HSE06 ΔSCF on r2SCAN+rVV10 geometries run on β-Si3N4(0001) with 6.0 NH2 and 6.0 NH per nm², O atom (in a molecule with no bond to the surface; bonded to H and C; accepting an H bond from N, donating an H bond to N) of intact adsorbed BuOH, coverage 0.67 per nm² (remark: not checked against measurements) finished: core-level O 1s binding-energy shift (relative to O bonded to H and C in gaseous BuOH) = -2.54 eV
r2SCAN meta-GGA run on a-InGaZnO (In:Ga:Zn = 2:3:1), O atom (bonded to 1 In, 1 Ga and 1 Zn; 3.74 Å from the defect) at interstitial H (charge +1; as a hydroxyl; nearest metals Zn at 2.3 Å, Zn at 2.4 Å, Ga at 2.4 Å, Ga at 2.5 Å and In at 3.0 Å) (remark: not checked against measurements; a learned potential made the glass; without the cell's charged background, about 0.2 eV higher per unit of positive charge; with the core hole its sign may differ) finished: initial-state O 1s binding-energy shift (relative to its element's mean in the defect-free film) = 0.09 eV, initial-state O 1s binding-energy shift (relative to the same atom without the defect) = 0.15 eV
RPBE run on platinum dialuminide (Fm-3m), fluorite-type structure, in hydrostatic tension (remark: past the first instability in r2SCAN) finished: hydrostatic tensile stress (at 12% mean linear strain) = 18.6 GPa, hydrostatic tensile stress (at 14% mean linear strain) = 18.6 GPa, hydrostatic tensile stress (at 16% mean linear strain) = 18.1 GPa
DLPNO-CCSD(T)/CBS//B3LYP-D4 plus ωB97M-V/SMD solvation run on the aqueous cleavage of the Si-Cl bond of SiH(SiH3)2-Cl (a cluster model of silicon after a halogen's etch) by HF, 3 further explicit waters, etchant at 1 mol/L, associative path (remark: this method missed its lab check; in ωB97M-V/SMD it lies below a neighboring minimum, so is no barrier from that side) finished: Gibbs energy of the second transition state relative to the separated reactants (H transfer, 25 °C) = 12.4 kJ/mol
LDA on PBEsol geometries run on tantalum (Im-3m), randomly distributed Mo_Ta substitutional defects, 3.0 per 100 lattice sites finished: density of states at the Fermi level = 1.2 states/(eV atom)
transition-state theory on rev-vdW-DF2//r2SCAN+rVV10 run on OH-terminated α-cristobalite SiO2(101), 4.9 single SiOH/nm², reaction O-Hf(NEt2)3* + H → O-Hf(NEt2)2* + HNEt2 (ligand's removal by a hydrogen atom; following O-H* + Hf(NEt2)4 → O-Hf(NEt2)3* + HNEt2; the grafted Hf is bonded to one O and one OH of the surface), 1.63 nm² cell (remark: not checked against measurements; a lower path may exist) finished: log10 of the rate of crossing the barrier in s⁻¹ (from the gas at 1 Torr, per free site, 100 °C) = 1.4, log10 of the rate of crossing the barrier in s⁻¹ (from the gas at 1 Torr, per free site, 200 °C) = 2.3, log10 of the rate of crossing the barrier in s⁻¹ (from the gas at 1 Torr, per free site, 300 °C) = 2.8, log10 of the rate of crossing the barrier in s⁻¹ (from the gas at 1 Torr, per free site, 400 °C) = 3.1, log10 of the rate constant of crossing the barrier in s⁻¹ (from the start of the path, 100 °C) = 6.0
r2SCAN+rVV10//rev-vdW-DF2 run on SiH2I2* → SiHI2* + H* on Si-terminated IrSi(011) (b < a < c) with 19.1 Ir nm⁻² preadsorbed, 1.57 nm² cell (remark: the same calculation in rev-vdW-DF2 missed its lab check on clean surfaces' barriers; the saddle has no imaginary mode on a rigid slab; the surface itself rearranges; the clean surface's value is doubtful) finished: energy of the transition state less that on the clean surface, both relative to the gas = -0.72 eV
r2SCAN meta-GGA run on amorphous gallium zinc oxide with an atomic Ga:Zn ratio of 1:2, Ga atom (bonded to 4 O; 3.14 Å from the defect) at interstitial H (charge -1; as H on metal; nearest metals Ga at 1.6 Å, Zn at 1.7 Å, Zn at 2.8 Å, Ga at 3.1 Å and Zn at 3.4 Å) (remark: such values missed their lab check; a learned potential made the glass; usually not the lowest form at this charge; includes a lasting rearrangement of the glass) finished: quadrupole coupling C_Q of ⁷¹Ga = 19.5 MHz, field-gradient asymmetry η = 0.30
rev-vdW-DF2//r2SCAN+rVV10 run on initially bare cubic TaN(100), after adsorbing 15.6 H per nm², removal of one surface atom as Ta(g), 0.77 nm² cell (remark: not checked against measurements; a rebuilt layer, which a real surface needn't reach; an upper bound; its electronic state is in doubt; r2SCAN+rVV10's magnetism here may be an artefact; the slab may be too thin; the starting surface has a lower form) finished: removal energy (at the easiest site found, with any ligands taken from the surface) = 9.99 eV
HISS run on wurtzite gallium nitride (P63mc), defect pair of a Li dopant on a Ga site and a B dopant on a Ga site, net spin 1 μB at charge +1 and 0 μB at charge 0, in a metastable form at charge +1 (remark: the same atoms are lower as another defect; this method missed its lab check) finished: transition level above valence band (+1/0) = 0.69 eV, transition level below conduction band (+1/0) = 3.36 eV
ωB97M-V/SMD//B3LYP-D4 run on aqueous wet-etch step in which water breaks the Si-Br bond of the post-halogen-etch silicon model cluster Si(SiH3)3-Br, 1 further explicit water, in pure water, associative path (remark: this method missed its lab check; no saddle was found, so a constrained structure stands in for it) finished: electronic energy of the second transition state relative to the separated reactants (Si-Br breaks and H transfer) = 21.5 kJ/mol
ωB97M-V//ωB97X-D3(BJ) run on gas-phase dissociation BCl2(hfac)⁺ → BCl(hfac) + Cl⁺, hfac: hexafluoroacetylacetonato (remark: not checked against measurements) finished: dissociation energy at 0 K = 5.52 eV
r2SCAN+rVV10 run on (-111) facet of monoclinic HfO2 hydroxylated to 2.3 terminal and 2.3 bridging OH sites per nm², band of the Mo-O stretch of O bonded to Hf and Mo (one mode per cell) at the reacting site after the step O-MoO2Cl* + H2O → O-MoO2(OH)* + HCl (earlier: MoO2Cl2 binds at O-H and loses Cl as HCl), 1.3 nm² cell (remark: such values missed their lab check in r2SCAN+rVV10; the product may have lower forms) finished: harmonic wavenumber = 825 cm-1, harmonic wavenumber with D in place of H = 824 cm-1
r2SCAN meta-GGA run on a-InGaZnO (In:Ga:Zn = 5:1:6), H atom (of a hydroxyl; nearest O at 0.970 and 2.19 Å; its O has Zn at 2.04 Å (which has 4 O), Zn at 2.22 Å (5 O), In at 2.52 Å (6 O)) at interstitial H (charge +1; as a hydroxyl; nearest metals Zn at 2.4 Å, Ga at 2.6 Å, Zn at 2.6 Å, Zn at 2.7 Å and In at 2.8 Å) (remark: such values missed their lab check, which had only other elements; a learned potential made the glass) finished: quadrupole coupling C_Q of ²H = 0.289 MHz, field-gradient asymmetry η = 0.02
rev-vdW-DF2//r2SCAN+rVV10 run on GaF3(01-12), fivefold site, reaction Ga(OiPr)* + F* + iPrOH(g) → Ga(OiPr)2* + HF(g) at a top Ga atom (originally bonded to 5 F), 2.01 nm² cell (remark: not checked against measurements; a state may be metastable) finished: reaction energy of the ligand's uptake = 0.44 eV
HSE06 hybrid DFT run on ordered Mg0.75Cd0.25Te (P-43m), F dopant on a Te site, an ordered alloy finished: distance from the F atom to its nearest neighbour, Mg (charge +1) = 1.91 Å, displacement of the F atom from the lattice site (charge +1) = 1.11 Å, distance from the F atom to its nearest neighbour, Mg (charge -1) = 1.90 Å, displacement of the F atom from the lattice site (charge -1) = 1.52 Å